{"compound": "α-quartz SiO₂", "space_group": "P3₂21, trigonal", "system": "N-P pair (N_O–P_Si), charge -1, spin 1/2, about C1 symmetry, nucleus: Si with 4 O at 1.60 to 1.62 Å, 2.99 Å from the atom with the most spin", "method": "r2SCAN on HSE06 geometries", "remark": "this charge is never the stable one", "spin-up minus spin-down electron count in the atom's Voronoi cell [electrons]": 0.001}
{"compound": "one Ne atom on free-standing monolayer 1H-MoS2 with O in place of one S of the upper face", "system": "at the transition state for passing through", "method": "rev-vdW-DF2 on r2SCAN+rVV10 geometries", "remark": "bonds of the sheet break open; new bonds form within the sheet", "total spin moment Ms [μB]": 2}
{"compound": "amorphous In-Ga oxide (In:Ga = 1:5)", "system": "Ga atom (neighbours O at 1.90, 1.92, 1.93 and 2.06 Å; nearest metal Ga at 2.79 Å; 1.58 Å from the defect) at an O vacancy (charge +1; the missing O was bonded to 1 In and 2 Ga; nearest metals Ga at 1.6 Å, Ga at 1.7 Å, In at 2.6 Å, Ga at 3.3 Å and In at 3.7 Å)", "method": "LAK on r2SCAN geometries", "remark": "a learned potential made the glass; this form is never the stable one in HSE06", "s-like net spin within the atom's PAW radius [electrons]": 0.036, "p spin population ρp inside the atom's PAW sphere [electrons]": 0.034, "net spin of d character in the atom's projector augmented-wave sphere [electrons]": 0.008}
{"compound": "e + TaF₃Cl₂ → F + TaF₂Cl₂+ + 2e (dissociative ionization, gas phase)", "method": "CCSD(T)//ωB97X-D3(BJ)", "remark": "not checked against measurements", "thermodynamic threshold (T = 0 K) [eV]": 13.10}
{"compound": "Ca/Zr co-substituted wurtzite AlN with cation-site fractions of 4.17% Ca and 4.17% Zr", "system": "stress-free, one quasi-random Al44Ca2Zr2N48 cell, uniform polarization reversal through the layered hexagonal structure", "method": "LDA", "remark": "the same calculation in r2SCAN+rVV10 missed its lab check; real films switch at far lower fields", "intrinsic coercive field from the maximum slope of the switching path, forward [MV/cm]": 23.3, "intrinsic switching field from the maximum slope of the energy path, backward [MV/cm]": 23.1}
{"compound": "CH₃N(CH₂)CH₂(ads) → CH₃N(CH)CH₂(ads) + H(ads) on the Ni(111) surface", "method": "optB88-vdW//rev-vdW-DF2", "remark": "not checked against measurements", "ΔE of reaction with adsorbates at infinite separation [eV]": -0.06}
{"compound": "low-density non-crystalline InGaZnO₄ (mass density 5.53 g/cm³)", "system": "O atom (bonded to 3 In and 1 Zn; 2.64 Å from the defect) at an O vacancy (charge 0; the missing O was bonded to 1 In, 1 Ga and 1 Zn; nearest metals Ga at 1.5 Å, Zn at 1.7 Å, In at 2.1 Å, Ga at 2.8 Å and Ga at 3.3 Å)", "method": "HSE06 on r2SCAN geometries", "remark": "such values missed their lab check; a learned potential made the glass", "¹⁷O NMR quadrupolar coupling parameter C_Q [MHz]": 3.82}
{"compound": "the gas-phase dissociation SnMe(CF3)⁻ → Sn(CF3)⁻ + CH3", "method": "ωB97M-V//ωB97X-D3(BJ)", "remark": "not checked against measurements", "ΔE_diss(0 K) [eV]": 2.26}
{"compound": "single Mo atom on freestanding monolayer 1H-WSe₂ with an O_Se substitutional defect in the upper face", "method": "RPBE on r2SCAN+rVV10 geometries", "remark": "the same calculation in r2SCAN+rVV10 missed its lab check", "transition-state energy relative to the isolated atom, for passage through the sheet [eV]": 0.34, "energy at the top of the pass-through path measured from the adatom state on the pristine monolayer [eV]": 0.59}
{"compound": "Pca2₁ ZrO₂ with 6.25% Gd on cation sites, compensated by vacancies on 1.56% of O sites", "system": "(001) film at +2% biaxial strain, one quasi-random Zr30Gd2O63 cell, lowest unconstrained path found for polarization reversal in 32 formula units", "method": "HSE06 on r2SCAN+rVV10 geometries", "remark": "not checked against measurements; the path passes a structure below both polar states", "barrier height for polarization switching [meV per formula unit]": 4.7}
{"compound": "Zr5AlSn3", "space_group": "P63/mcm", "system": "r2SCAN structure", "method": "HSE06 + Boltzmann transport with a constant mean free path", "remark": "the same calculation in r2SCAN missed its lab check; so anisotropic that a polycrystal's value can lie far from the mean", "ordinary low-field Hall coefficient RH for B ∥ a at 295 K (negative for electrons) [×10⁻¹⁰ m³/C]": -2.16, "ordinary weak-field Hall coefficient at 295 K with the field along the c axis (negative for electron-like carriers) [×10⁻¹⁰ m³/C]": -0.730, "ordinary Hall effect (OHE) coefficient averaged over orientations at 295 K (weak field, negative for electrons) [×10⁻¹⁰ m³/C]": -1.68}
{"compound": "amorphous InGaZnO_x (In/Ga/Zn molar ratio 3/1/2)", "system": "In atom (neighbours O at 2.08, 2.12, 2.15, 2.16 and 2.24 Å; nearest metal Zn at 3.17 Å; 2.75 Å from the defect) at interstitial H (charge 0; as H on metal; nearest metals Zn at 1.8 Å, In at 2.3 Å, In at 2.8 Å, Zn at 3.0 Å and Ga at 3.1 Å)", "method": "HSE06 on r2SCAN geometries", "remark": "a learned potential made the glass; the structure isn't a minimum in HSE06; this method's Ga and In couplings were 30 to 70% too small in two measured radicals; the isotropic part lacks core polarization; this form is never the stable one in HSE06", "¹¹⁵In isotropic hyperfine coupling constant [MHz]": -68.5, "¹¹⁵In HFCC (smallest-magnitude principal component) [MHz]": -66.8, "second-strongest principal hyperfine coupling to the indium-115 nucleus [MHz]": -67.6, "principal ¹¹⁵In hyperfine coupling constant of greatest magnitude [MHz]": -71.1}